Calculated properties

silicon (110) passivated with hydrogen except at the sites involved, reaction SnH3* + H* → SnH2* + H2(g) (elimination from an adsorbed fragment; the group's H leaves with the other site's H) at two bonded surface atoms (Ge-SnH3 and Ge-H), cell area 1.25 nm² by HSE06-D3(BJ)//r2SCAN+rVV10 with a ωB97M-V cluster correction (remark: not checked against measurements; the path's product lies well above the lowest) => E(separated products) − E(initial state) 1.58 eV, ΔEr to the adsorbed state, before desorption 1.46 eV, energy change on desorption of the product molecule (adsorbed → gas) 0.11 eV
InGaZnO4 in non-crystalline form, reaction Zn-O + HCl → Zn-Cl + H-O of one molecule with one Zn-O bond, at a single typical bond 1.95 Å long, where the attacked zinc has 4 Zn–O bonds and the leaving oxygen has 2 O–Zn and 2 O–In bonds, the reacting one at 93°, 93° and 127° to the others by PBE0-D3(BJ) on r2SCAN+rVV10 geometries (remark: the same calculation in r2SCAN+rVV10 missed its lab check on reaction energies; a learned potential made the glass; other bonds change too; the search is unsure in glasses with a metal; the molecule falls apart with no barrier; the attacked bond doesn't fully break) => energy of reaction from the separated gas molecule and glass, negative when energetically favored 1.07 eV
Si40C44H60 model of a-SiC:H at 42 at% H, reaction Si-C + H2S → Si-SH + H-C of one molecule with one Si-C bond, lowest identified by screening such bonds by rev-vdW-DF2 on r2SCAN+rVV10 geometries (remark: the same calculation in r2SCAN+rVV10 missed its lab check on reaction energies; the glass is a bond-switching model) => energy of reaction from the separated gas molecule and glass, negative when energetically favored -1.02 eV
reaction N2O* → NO* + N* on Ir(111) precovered with 1.9 hfac per nm², 1.61 nm² cell, hfac: hexafluoroacetylacetonate by optB88-vdW//rev-vdW-DF2 (remark: not checked against measurements) => reaction energy for separately adsorbed reactants and products -1.16 eV
β-Si3N4(0001) with a mixed termination of 6.0 NH2 nm⁻² and 6.0 NH nm⁻², etch step (*N)2(*NH)Ti(NH2) + HF(g) → (*N)2(*NH)TiF + NH3(g) (HF replacing NH2; Ti in place of the reacting Si atom), cell area 1.50 nm² by HSE06-D3(BJ)//r2SCAN+rVV10 with a ωB97M-V cluster correction (remark: not checked against measurements) => E(separated products) − E(separated reactants) -1.29 eV, energy change on forming the adsorbed products from the separated reactants -1.50 eV, energy required to desorb the volatile reaction product 0.21 eV
SiClF3* → SiClF2* + F* on Si-terminated ZrSi2(021) (c < a < b) by RPBE//rev-vdW-DF2 (remark: not checked against measurements) => reaction energy for separately adsorbed reactants and products -0.43 eV
Ru(PF3)5(a) → Ru(PF3)4(a) + PF3(a) on iodine-precovered ruthenium (0001) at 2.5 I nm⁻², supercell area of 1.59 nm² by RPBE//rev-vdW-DF2 (remark: this method puts whole depositions too far uphill; an adsorbed state may be short-lived; the layer rearranges into a lower form than its reference; the layer has a lower arrangement that the search missed; the search may have missed a lower arrangement of the layer) => reaction energy for separately adsorbed reactants and products -1.03 eV
reaction Al(N(CH3)2)(dmap)* → Al(N(CH3)2)* + dmap* on Al/Cu-terminated θ-CuAl2(101), dmap: 1-dimethylamino-2-propoxide by RPBE//rev-vdW-DF2 (remark: this method puts whole depositions too far uphill) => reaction energy for separately adsorbed reactants and products 0.48 eV
In2O3 in non-crystalline form, reaction In-O + HBr → In-Br + H-O of one molecule with one In-O bond, one typical site with d(In–O) = 2.23 Å, CN(attacked In) = 6 O, CN(leaving O) = 4 In, ∠In–O–In = 101°, 103° and 114° to this bond by PBE0-D3(BJ) on r2SCAN+rVV10 geometries (remark: the same calculation in r2SCAN+rVV10 missed its lab check on reaction energies; a learned potential made the glass; other bonds change too; the search is unsure in glasses with a metal; the molecule falls apart with no barrier; the attacked bond doesn't fully break; the gap nearly closes, so one determinant may be unreliable) => energy of reaction from the separated gas molecule and glass, negative when energetically favored 1.04 eV
CH2NH2* → CH2NH* + H* step on a η2-CuAl(001) slab with Al/Cu termination, Miller indices referred to axes b < c < a by optB88-vdW//rev-vdW-DF2 (remark: not checked against measurements) => reaction energy for separately adsorbed reactants and products 0.07 eV
the reaction Pt(CH2CHCH2)2* + O* → Pt(CH2CHCH2)(CH2CHCH)* + OH* on Pt(111) by r2SCAN+rVV10//rev-vdW-DF2 (remark: this method puts whole depositions too far uphill) => reaction energy for separately adsorbed reactants and products -0.02 eV
GeS2 in non-crystalline form, reaction Ge-S + H2 → Ge-H + H-S of one molecule with one Ge-S bond, for cleavage of one 2.25 Å bond selected for a low transition-state energy, where the attacked Ge has 4 S neighbors and the departing S has 2 Ge neighbors, with an Ge–S–Ge angle of 104° by r2SCAN+rVV10 (remark: this method missed its lab check on reaction energies; a learned potential made the glass; other bonds change too; includes a lasting rearrangement of the glass) => energy of reaction from the separated gas molecule and glass, negative when energetically favored -0.14 eV